{"compound": "monoclinic HfO₂", "space_group": "P2₁/c", "system": "Rh_Hf defect, μ_tot(q = -1) = 0 μB, μ_tot(q = -2) = 1 μB", "method": "DD-r2SCAN", "remark": "such barriers missed their lab check, and real ones can be far lower", "classical capture barrier from the configuration-coordinate curves (electron capture at charge -1) [eV]": 0.22, "Marcus capture barrier (electron capture at charge -1) [eV]": 0.08}
{"compound": "polar Pca2₁ phase of ZrO₂ with 3.12 cat.% Be and compensating vacancies on 1.56% of O sites", "system": "(111) growth plane, -2% biaxial strain, disorder represented by a single quasi-random Zr₃₁BeO₆₃ supercell", "method": "LDA", "remark": "not checked against measurements", "lattice constant a [Å]": 5.171, "lattice constant b [Å]": 4.995, "lattice constant c [Å]": 4.978}